A 2D sheet of Bi5SbS2Te7 (Cm) (2 ML) was studied in r2SCAN+D3(BJ), where its electron affinity (EA) equals 4.49 eV.